DFT results

DD-PBE0 on HSE06 geometries predicts that N on O's site next to interstitial H in rutile SnO2 (P42/mnm) (charge +1, spin 1/2, about Cs symmetry, nucleus: Sn with 5 O at 2.02 to 2.24 Å and 1 N at 2.10 Å, 2.1 Å from the atom with the most spin, mean of 2 alike) (remark: a lower, rearranged state exists; the isotropic part lacks core polarization) has an isotropic ¹¹⁹Sn hyperfine coupling a of 403 MHz and an axial ¹¹⁹Sn hyperfine coupling b (A∥ = a + 2b) of 10.0 MHz.